DFT results

DFT-r2SCAN run on LaRh2Pd3 [Cmmm] finished: CIE L* = 83, CIELAB red-green coordinate a* = -1, CIELAB b* = 5, C* (CIELAB color) = 5
DFT-r2SCAN run on Co3Ge2 [P-6m2] finished: CIE L* = 76, CIELAB red-green coordinate a* = 0.00, CIELAB b* = 3, C* (CIELAB color) = 3